DFT results

ScAs on AlGaN2(10-10)
functional: r2SCAN with HSE06 band edges
remark: this method failed its lab check
electron barrier: 2.08 eV
hole barrier: 2.11 eV